DFT results

ZrVSe4 (100) surface (P2_1), 11.1 Å thin film by PBEsol+DMFT -> largest unscreened (instantaneous) d-shell local moment 2.012 μB
WMo2VTe8 (Pmm2), neutral missing Te atom (Va_Te) (site 3 of 4), 24 atoms per supercell by PBEsol+DMFT -> largest unscreened (instantaneous) d-shell local moment 2.243 μB
TaCo3 (I4/mmm) by PBEsol+DMFT (remark: doubtful: the result may have an error that comes from the set-up or the analysis) -> largest unscreened (instantaneous) d-shell local moment 1.484 μB
TaTiCo6 (Cmmm) by PBEsol+DMFT (remark: doubtful: the result may have an error that comes from the set-up or the analysis) -> largest unscreened (instantaneous) d-shell local moment 1.611 μB